r2SCAN+U predicts that CuHg(SeO3)2 (P21/c) has a mean Bader basin volume (Cu) of 10.9 Å³, a mean Bader basin volume (Hg) of 19.2 Å³, a mean Bader basin volume (Se) of 16.0 Å³ and a mean Bader basin volume (O) of 14.3 Å³. r2SCAN+U predicts that Li2MnSiO4 (Pc) has a mean Bader basin volume (Li) of 3.1 Å³, a mean Bader basin volume (Mn) of 11.8 Å³, a mean Bader basin volume (Si) of 2.8 Å³ and a mean Bader basin volume (O) of 16.1 Å³. r²SCAN predicts that Ca3Ag3In (C2/m) has a mean Bader basin volume (Ca) of 16.4 Å³, a mean Bader basin volume (Ag) of 35.5 Å³ and a mean Bader basin volume (In) of 29.8 Å³. r2SCAN+rVV10 gives CsLaIn2Cl6 (R3) a mean Bader basin volume (Cs) of 39.3 Å³, a mean Bader basin volume (La) of 21.7 Å³, a mean Bader basin volume (In) of 33.7 Å³ and a mean Bader basin volume (Cl) of 35.2 Å³. r²SCAN gives Mg7In12Ga (R-3) a mean Bader basin volume (Mg) of 8.1 Å³, a mean Bader basin volume (In) of 32.4 Å³ and a mean Bader basin volume (Ga) of 31.8 Å³. r²SCAN gives Sc2Zn3Sn3 (Pmmm) a mean Bader basin volume (Sc) of 12.2 Å³, a mean Bader basin volume (Zn) of 18.4 Å³ and a mean Bader basin volume (Sn) of 26.0 Å³. r²SCAN gives BaAu3 (Pmmm) a mean Bader basin volume (Ba) of 26.3 Å³ and a mean Bader basin volume (Au) of 28.4 Å³. r²SCAN predicts that Ca10(PO4)6S (P-3) has a mean Bader basin volume (Ca) of 12.1 Å³, a mean Bader basin volume (P) of 2.7 Å³, a mean Bader basin volume (O) of 14.8 Å³ and a mean Bader basin volume (S) of 33.8 Å³. r²SCAN gives Nd2BiO2 (I4/mmm) a mean Bader basin volume (Nd) of 19.0 Å³, a mean Bader basin volume (Bi) of 46.8 Å³ and a mean Bader basin volume (O) of 13.7 Å³. r²SCAN predicts that NaLaTc2O8 (I-4) has a mean Bader basin volume (Na) of 8.5 Å³, a mean Bader basin volume (La) of 17.8 Å³, a mean Bader basin volume (Tc) of 10.8 Å³ and a mean Bader basin volume (O) of 14.7 Å³. r²SCAN predicts that LaY4Se5 (C2/m) has a mean Bader basin volume (La) of 23.4 Å³, a mean Bader basin volume (Y) of 16.3 Å³ and a mean Bader basin volume (Se) of 31.8 Å³. r2SCAN+U gives LaTi11O20 (P-1) a mean Bader basin volume (La) of 20.0 Å³, a mean Bader basin volume (Ti) of 7.6 Å³ and a mean Bader basin volume (O) of 12.6 Å³. r²SCAN predicts that FeAl2 (Fd-3m) has a mean Bader basin volume (Fe) of 23.2 Å³ and a mean Bader basin volume (Al) of 8.9 Å³. r2SCAN+rVV10 gives C13H14BrNO2S2 (P-1) a mean Bader basin volume (C) of 9.7 Å³, a mean Bader basin volume (H) of 6.3 Å³, a mean Bader basin volume (O) of 13.4 Å³, a mean Bader basin volume (N) of 21.2 Å³, a mean Bader basin volume (S) of 26.3 Å³ and a mean Bader basin volume (Br) of 33.0 Å³. r2SCAN+rVV10 gives Ba6AuN3 (P21/m) a mean Bader basin volume (Ba) of 35.1 Å³, a mean Bader basin volume (Au) of 42.3 Å³ and a mean Bader basin volume (N) of 20.5 Å³. r²SCAN predicts that Ba4ZnIr3O12 (R-3m) has a mean Bader basin volume (Ba) of 22.2 Å³, a mean Bader basin volume (Zn) of 8.3 Å³, a mean Bader basin volume (Ir) of 11.2 Å³ and a mean Bader basin volume (O) of 12.3 Å³.